DFT results

aqueous-phase silicon–nitrogen bond scission by HF with H3O⁺ participation in silicon oxynitride modeled as the Si(NHSiH3)(OSiH3)(OH)-NHSiH3 cluster, 3 further explicit waters, etchant at 1 mol/L, its parts already together, associative path by r2SCAN-D4/SMD//B3LYP-D4 (remark: this method missed its lab check; ωB97M-V's Si-N barriers are far below those from measured etch rates) → Gibbs energy of activation at 25 °C taken as the largest increase from the reactants or any preceding minimum 29.4 kJ mol⁻¹, log₁₀(k_TST/s⁻¹) per bond (25 °C, [preassociated etchant] = 1 M) 7.6
bcc Mo Σ11 (113)[1-10] symmetric tilt grain boundary containing H, one solute atom per 0.99 nm² by PBEsol (remark: only its sign in r2SCAN was checked against measurements) → Rice-Wang change in cleavage work per impurity atom (negative when embrittling), impurity at its minimum-energy site on either cleaved surface -0.48 eV
a-AlF3, reaction Al* + F* + SiI4(g) → AlI* + SiFI3(g) at a top Al atom (originally bonded to 5 F), 1.39 nm² cell by HSE06-D3(BJ)//r2SCAN+rVV10 (remark: not checked against measurements; one site of one small amorphous model) → ligand uptake energy (negative = exothermic) -0.05 eV
splitting of surface-bound CCCC into 2 surface-bound C2 fragments on silicon-terminated TaSi2(10-12) by harmonic transition-state theory on rev-vdW-DF2 (remark: this method missed its lab check on barriers) → base-10 logarithm of the forward reaction rate constant in s⁻¹ at 200 °C -1.3, base-10 logarithm of the forward reaction rate constant in s⁻¹ at 300 °C 1.3, base-10 logarithm of the forward reaction rate constant in s⁻¹ at 400 °C 3.2, log10 of the reverse rate constant in s⁻¹ at 300 °C, per site at unit coverages 8.5
the intermediate in the aqueous cleavage of the Si-N bond of Si(OH)3-NHCH3 (a cluster model of SiCN) by acid hydrolysis with H3O⁺, 3 further explicit waters, etchant at 1 mol/L, associative path; at this point: adduct by ωB97M-V/SMD//B3LYP-D4 → Wiberg bond index of the Si–N bond to the leaving group 0.45, IAO charge on the central Si atom 1.86 e, leaving-nitrogen IAO charge -0.62 e
AlH3(N(CH3)3) on the Al-termination of RuAl(100) by RPBE//rev-vdW-DF2 (remark: the same calculation in rev-vdW-DF2 missed its lab check) → adsorption energy (negative values indicate binding) -1.28 eV, E_form using solid Al and CH4, NH3 and H2 gases as references 2.09 eV
Cu (space group Fm-3m, No. 225), (111) cleavage through a layer of substitutional Ti on Cu sites, 4.52 Ti per nm² or 1 per 4 primitive cells of the plane, neutral cell, cut between atomic planes 2.06 Å apart by r2SCAN+rVV10 on r2SCAN geometries (remark: the same calculation in r2SCAN missed its lab check) → change in relaxed work of separation per Ti atom (bulk-to-surface segregation energy, negative if embrittling) -0.14 eV, relative change in relaxed cleavage energy compared with the pristine crystal -2.8 %
an O vacancy near the interface of amorphous Al2O3 on β-Ga2O3(-201), 6.0 Å into the β-Ga2O3 from interface 1, total charge +1, reaction: H in the O vacancy → the vacancy + H on a nearby anion by HSE06 + transition-state theory with a kT/h prefactor (remark: one path at one site in one model; not checked against measurements) → log10 of the zero-point-energy-corrected forward reaction frequency in Hz (s⁻¹) at 125 °C -9.6, log10 of the zero-point-energy-corrected forward reaction frequency in Hz (s⁻¹) at 400 °C -0.2, decadic logarithm of the ZPVE-corrected rate constant of the reverse reaction in s⁻¹ at 125 °C 5.5, decadic logarithm of the ZPVE-corrected rate constant of the reverse reaction in s⁻¹ at 400 °C 8.8
one Li atom on free-standing monolayer h-BN with a single N vacancy by rev-vdW-DF2 on r2SCAN+rVV10 geometries (remark: the same calculation in r2SCAN+rVV10 missed its lab check) → −ΔE_ads at the most stable site, relative to the free atom 1.60 eV, E_TS − E_free atom for penetration through the sheet 1.42 eV, energy relative to an adatom on the pristine sheet at its deepest site -1.42 eV, transition-state energy for passing through the sheet, relative to an adatom on the pristine sheet 1.59 eV
acid dissociation [PtCl(OH)3(H2O)2] ⇌ [PtCl(OH)4(H2O)]⁻ + H⁺ in water by PBE0-D3(BJ)/SMD//B3LYP-D4 with 12 explicit outer waters (remark: the same calculation in ωB97M-V/SMD missed its lab check; the method's mean absolute error on like measurements is 2.2 log units) → negative base-10 logarithm of the acid dissociation constant at 25 °C 5.7
the reaction CH2CCCHCHCHCO* → CH2CCCHCHCHC* + O* on Rh(211) by rev-vdW-DF2 → C-O bond length in the transition state (breaking bond) 1.93 angstrom, magnitude of the imaginary vibrational wavenumber at the saddle point, slab kept rigid 417 cm^-1, net Bader charge of the adsorbate at the transition state -1.20 e, change in forward activation energy on including zero-point energy -0.03 eV
interstitial H in a non-crystalline In-Ga-Zn mixed oxide (In:Ga:Zn = 1:1:2 by moles of metal), 162-atom sample no. 2 by DD-PBE0 (remark: a learned potential made the glass; the activation energy is too high, to judge by measurements) → minimax barrier for long-range diffusion starting at the lowest-energy site, charge state +1 1.23 eV